{"formula": "gaseous W(NO)", "case": "name: nitrosyltungsten", "xc": "ωB97M-V//ωB97X-D3(BJ)", "remark": "a ground state's spin is unsure; spin-contaminated", "W(6s) character of the attached electron's orbital at the anion's equilibrium geometry [%]": 80, "W(5d) character of the attached electron's orbital at the anion's equilibrium geometry [%]": 4, "proportion of the added electron's orbital lying outside the occupied shells of the free atoms at the optimized anion geometry [%]": 13, "root-mean-square (RMS) radius of the orbital occupied by the extra electron in the geometry-optimized anion [Å]": 2.2}
{"formula": "gaseous W(OH)", "case": "name: hydroxotungsten", "xc": "ωB97M-V//ωB97X-D3(BJ)", "W(6s) character of the attached electron's orbital at the anion's equilibrium geometry [%]": 81, "W(5d) character of the attached electron's orbital at the anion's equilibrium geometry [%]": 6, "proportion of the added electron's orbital lying outside the occupied shells of the free atoms at the optimized anion geometry [%]": 12, "root-mean-square (RMS) radius of the orbital occupied by the extra electron in the geometry-optimized anion [Å]": 2.4}
{"formula": "gaseous WF3", "case": "name: tungsten trifluoride", "xc": "ωB97M-V//ωB97X-D3(BJ)", "W(6s) character of the attached electron's orbital at the anion's equilibrium geometry [%]": 52, "W(5d) character of the attached electron's orbital at the anion's equilibrium geometry [%]": 44, "root-mean-square (RMS) radius of the orbital occupied by the extra electron in the geometry-optimized anion [Å]": 2.0}
{"formula": "gaseous W(OH)2", "case": "name: dihydroxotungsten", "xc": "ωB97M-V//ωB97X-D3(BJ)", "W(6s) character of the attached electron's orbital at the anion's equilibrium geometry [%]": 67, "W(5d) character of the attached electron's orbital at the anion's equilibrium geometry [%]": 24, "proportion of the added electron's orbital lying outside the occupied shells of the free atoms at the optimized anion geometry [%]": 6, "root-mean-square (RMS) radius of the orbital occupied by the extra electron in the geometry-optimized anion [Å]": 2.2}
{"formula": "gaseous WI", "case": "name: tungsten monoiodide", "xc": "ωB97M-V//ωB97X-D3(BJ)", "remark": "a ground state's spin is unsure", "W(6s) character of the attached electron's orbital at the anion's equilibrium geometry [%]": 78, "I(5p) character of the attached electron's orbital at the anion's equilibrium geometry [%]": 6, "proportion of the added electron's orbital lying outside the occupied shells of the free atoms at the optimized anion geometry [%]": 12, "root-mean-square (RMS) radius of the orbital occupied by the extra electron in the geometry-optimized anion [Å]": 2.4}